DFT results

crystal & case & method & remark & activation energy of the defect diffusion coefficient, charge +1, 100–400 °C [eV] & Arrhenius pre-exponential of the diffusivity as log10(D0 in cm²/s), q = +1, T = 100–400 °C \\
\hline
interstitial H in a-InGaZnO4 at a reduced density of 5.53 g/cm³ & 168-atom sample no. 6 & DD-PBE0 + transition-state theory with r2SCAN prefactors & a learned potential made the glass; the activation energy is too high, to judge by measurements & 1.26 & -2.9 \\